Simulation summary

one-shot HSE06 on r2SCAN+rVV10 orbitals and geometries predicts that an isolated slab with 6 metal-atom layers built from bulk P42/nmc HfO<sub>2</sub> in the (110) orientation (indexed on a 3.6 × 3.6 × 5.2 Å cell, at +1.5% biaxial strain, bare, held to its symmetry) (remark: not checked against measurements; keeps its phase only while its symmetry is held) has a surface energy (mean of both faces, relative to the equally strained crystal) of 1.97 J/m2 and an energy relative to the bulk monoclinic (P21/c) phase without strain of 722.2 meV per cation.
r2SCAN+rVV10 gives a free-standing Hf<sub>0.5</sub>Zr<sub>0.5</sub>O<sub>2</sub> slab (parent phase: polar orthorhombic Pca21, orientation: (011), cation layers: 8) (polar axis c, Hf and Zr in alternate planes, with 1 × (O replaced by N on the positive face and O replaced by F on the negative face) per 37 Å² cell) (remark: not checked against measurements) a surface energy (mean of both faces, relative to the crystal and free HF and NH3 and H2O at 0 K) of 2.04 J/m2, an energy relative to the bulk monoclinic (P21/c) phase and free HF and NH3 and H2O at 0 K of 634.4 meV per cation, an energy of the crystal that it was cut from relative to the bulk monoclinic (P21/c) phase of 38.7 meV per cation and a vacuum level at the polarization's positive face minus that at its negative face of -0.18 eV.
HSE06 on r2SCAN+rVV10 geometries predicts that an isolated slab with 6 metal-atom layers built from bulk P42/nmc ZrO<sub>2</sub> in the (110) orientation (indexed on a 3.6 × 3.6 × 5.2 Å cell, with 1 × (O replaced by 2 F) on each face per 26 Å² cell) (remark: not checked against measurements; it may have no barrier to the lower form; only metastable) has a surface energy (mean of both faces, relative to the crystal and free HF and H2O at 0 K) of 0.27 J/m2, an energy relative to the bulk monoclinic (P21/c) phase and free HF and H2O at 0 K of 169.3 meV per cation, an energy change from the bare film (per O replaced by 2 F, taking up HF and giving off H2O, negative if favorable) of -2.503 eV, a magnitude of the difference between its faces' vacuum levels of 0.06 eV and a change in ionisation energy from the bare film (from the bulk band edge, mean of both faces) of 0.45 eV.